r2SCAN meta-GGA predicts that SrNiAl4 in Cmcm has a r.m.s. velocity on the Fermi surface of 7.16 10⁵ m/s, an intraband plasma frequency for a-axis polarisation of 6.08 eV, an unscreened plasma frequency along b of 3.42 eV and a plasma frequency along the c axis of 4.55 eV. r2SCAN meta-GGA gives GdNi2 in Fd-3m a r.m.s. velocity on the Fermi surface of 3.86 10⁵ m/s, an intraband plasma frequency for a-axis polarisation of 3.10 eV, an unscreened plasma frequency along b of 3.10 eV and a plasma frequency along the c axis of 3.10 eV. r2SCAN meta-GGA gives Cu2Sb-type MnAlGe a r.m.s. velocity on the Fermi surface of 4.85 10⁵ m/s. r2SCAN meta-GGA predicts that Fe4Al3 in I4/mmm has a r.m.s. velocity on the Fermi surface of 3.64 10⁵ m/s, an intraband plasma frequency for a-axis polarisation of 3.41 eV, an unscreened plasma frequency along b of 3.41 eV and a plasma frequency along the c axis of 2.21 eV. r2SCAN meta-GGA predicts that NbNiAl in Amm2 has a r.m.s. velocity on the Fermi surface of 1.93 10⁵ m/s, an intraband plasma frequency for a-axis polarisation of 1.74 eV, an unscreened plasma frequency along b of 2.64 eV and a plasma frequency along the c axis of 2.45 eV. r2SCAN meta-GGA predicts that Co4GaGe3 in R3 has a r.m.s. velocity on the Fermi surface of 4.24 10⁵ m/s, an intraband plasma frequency for a-axis polarisation of 2.68 eV, an unscreened plasma frequency along b of 2.68 eV and a plasma frequency along the c axis of 2.81 eV. r2SCAN meta-GGA gives Heusler Co2HfSn in Fm-3m a r.m.s. velocity on the Fermi surface of 6.08 10⁵ m/s, an intraband plasma frequency for a-axis polarisation of 3.33 eV, an unscreened plasma frequency along b of 3.33 eV and a plasma frequency along the c axis of 3.33 eV. r2SCAN meta-GGA predicts that WMn2Ni9 in P4/mmm has a r.m.s. velocity on the Fermi surface of 2.16 10⁵ m/s, an intraband plasma frequency for a-axis polarisation of 2.99 eV, an unscreened plasma frequency along b of 2.99 eV and a plasma frequency along the c axis of 0.91 eV. r2SCAN meta-GGA gives HoIrSn in P-62m a r.m.s. velocity on the Fermi surface of 3.70 10⁵ m/s, an intraband plasma frequency for a-axis polarisation of 2.89 eV, an unscreened plasma frequency along b of 2.89 eV and a plasma frequency along the c axis of 4.28 eV. r2SCAN meta-GGA gives Sc3Ni6Ge2 in Im-3m a r.m.s. velocity on the Fermi surface of 1.76 10⁵ m/s, an intraband plasma frequency for a-axis polarisation of 1.68 eV, an unscreened plasma frequency along b of 1.68 eV and a plasma frequency along the c axis of 1.68 eV. r2SCAN meta-GGA gives θ-CuAl2 in I4/mcm a r.m.s. velocity on the Fermi surface of 11.34 10⁵ m/s, an intraband plasma frequency for a-axis polarisation of 8.38 eV, an unscreened plasma frequency along b of 8.38 eV and a plasma frequency along the c axis of 8.98 eV. r2SCAN meta-GGA gives U2Al in P6/mmm a r.m.s. velocity on the Fermi surface of 3.32 10⁵ m/s, an intraband plasma frequency for a-axis polarisation of 4.37 eV, an unscreened plasma frequency along b of 4.37 eV and a plasma frequency along the c axis of 5.31 eV. r2SCAN meta-GGA predicts that Zr2W3Si4 in Pnma has a r.m.s. velocity on the Fermi surface of 2.99 10⁵ m/s, an intraband plasma frequency for a-axis polarisation of 3.24 eV, an unscreened plasma frequency along b of 1.91 eV and a plasma frequency along the c axis of 2.60 eV. r2SCAN meta-GGA gives TiIr2 in I41/amd a r.m.s. velocity on the Fermi surface of 4.46 10⁵ m/s, an intraband plasma frequency for a-axis polarisation of 5.31 eV, an unscreened plasma frequency along b of 5.31 eV and a plasma frequency along the c axis of 2.82 eV. r2SCAN meta-GGA gives CeCuAl in P-62m a r.m.s. velocity on the Fermi surface of 1.80 10⁵ m/s, an intraband plasma frequency for a-axis polarisation of 1.62 eV, an unscreened plasma frequency along b of 1.62 eV and a plasma frequency along the c axis of 2.89 eV. r2SCAN meta-GGA gives purple plague (AuAl2) a r.m.s. velocity on the Fermi surface of 11.93 10⁵ m/s, an intraband plasma frequency for a-axis polarisation of 7.77 eV, an unscreened plasma frequency along b of 7.77 eV and a plasma frequency along the c axis of 7.77 eV. r2SCAN meta-GGA predicts that quaternary Heusler MnCoRhSn in F-43m has a r.m.s. velocity on the Fermi surface of 7.13 10⁵ m/s, an intraband plasma frequency for a-axis polarisation of 5.26 eV, an unscreened plasma frequency along b of 5.26 eV and a plasma frequency along the c axis of 5.26 eV. r2SCAN meta-GGA gives Gd2Co2Al in Immm a r.m.s. velocity on the Fermi surface of 3.44 10⁵ m/s, an intraband plasma frequency for a-axis polarisation of 4.18 eV, an unscreened plasma frequency along b of 3.50 eV and a plasma frequency along the c axis of 2.63 eV. r2SCAN meta-GGA predicts that ErV2Al20 in Fd-3m has a r.m.s. velocity on the Fermi surface of 3.76 10⁵ m/s, an intraband plasma frequency for a-axis polarisation of 2.70 eV, an unscreened plasma frequency along b of 2.70 eV and a plasma frequency along the c axis of 2.70 eV. r2SCAN meta-GGA predicts that La3Co2Al3 in Cmcm has a r.m.s. velocity on the Fermi surface of 2.59 10⁵ m/s, an intraband plasma frequency for a-axis polarisation of 2.07 eV, an unscreened plasma frequency along b of 1.83 eV and a plasma frequency along the c axis of 2.39 eV. r2SCAN meta-GGA predicts that BaCu9Ge4 in I4/mcm has a r.m.s. velocity on the Fermi surface of 5.86 10⁵ m/s, an intraband plasma frequency for a-axis polarisation of 3.40 eV, an unscreened plasma frequency along b of 3.40 eV and a plasma frequency along the c axis of 2.99 eV. r2SCAN meta-GGA predicts that SrGdRh4 in F-43m has a r.m.s. velocity on the Fermi surface of 4.46 10⁵ m/s, an intraband plasma frequency for a-axis polarisation of 4.45 eV, an unscreened plasma frequency along b of 4.45 eV and a plasma frequency along the c axis of 4.45 eV. r2SCAN meta-GGA predicts that MnIr4 in I4/m has a r.m.s. velocity on the Fermi surface of 3.14 10⁵ m/s, an intraband plasma frequency for a-axis polarisation of 3.70 eV, an unscreened plasma frequency along b of 3.70 eV and a plasma frequency along the c axis of 4.12 eV. r2SCAN meta-GGA predicts that CaAl5 in P6/mmm has a r.m.s. velocity on the Fermi surface of 9.40 10⁵ m/s, an intraband plasma frequency for a-axis polarisation of 6.03 eV, an unscreened plasma frequency along b of 6.03 eV and a plasma frequency along the c axis of 7.59 eV. r2SCAN meta-GGA gives ZrMn4Al8 in I4/mmm a r.m.s. velocity on the Fermi surface of 3.68 10⁵ m/s. r2SCAN meta-GGA gives FeCoSi in Pnma a r.m.s. velocity on the Fermi surface of 3.88 10⁵ m/s, an intraband plasma frequency for a-axis polarisation of 4.41 eV, an unscreened plasma frequency along b of 5.02 eV and a plasma frequency along the c axis of 4.93 eV. r2SCAN meta-GGA gives ScCo2Ga in Fm-3m a r.m.s. velocity on the Fermi surface of 3.91 10⁵ m/s, an intraband plasma frequency for a-axis polarisation of 3.51 eV, an unscreened plasma frequency along b of 3.51 eV and a plasma frequency along the c axis of 3.51 eV. r2SCAN meta-GGA predicts that Sc2Rh3Ga in R-3m has a r.m.s. velocity on the Fermi surface of 4.62 10⁵ m/s, an intraband plasma frequency for a-axis polarisation of 3.07 eV, an unscreened plasma frequency along b of 3.07 eV and a plasma frequency along the c axis of 5.37 eV. r2SCAN meta-GGA gives Fe3Co4 in I4/mmm a r.m.s. velocity on the Fermi surface of 7.41 10⁵ m/s, an intraband plasma frequency for a-axis polarisation of 6.86 eV, an unscreened plasma frequency along b of 6.86 eV and a plasma frequency along the c axis of 6.68 eV. r2SCAN meta-GGA predicts that La2Ni9Al in Cmmm has a r.m.s. velocity on the Fermi surface of 2.62 10⁵ m/s, an intraband plasma frequency for a-axis polarisation of 2.89 eV, an unscreened plasma frequency along b of 3.12 eV and a plasma frequency along the c axis of 2.84 eV. r2SCAN meta-GGA gives Rh3Cu5 in R-3m a r.m.s. velocity on the Fermi surface of 3.96 10⁵ m/s, an intraband plasma frequency for a-axis polarisation of 5.39 eV, an unscreened plasma frequency along b of 5.39 eV and a plasma frequency along the c axis of 4.82 eV. r2SCAN meta-GGA predicts that Lu2NiAg in P4/mmm has a r.m.s. velocity on the Fermi surface of 6.35 10⁵ m/s, an intraband plasma frequency for a-axis polarisation of 5.78 eV, an unscreened plasma frequency along b of 5.78 eV and a plasma frequency along the c axis of 5.49 eV.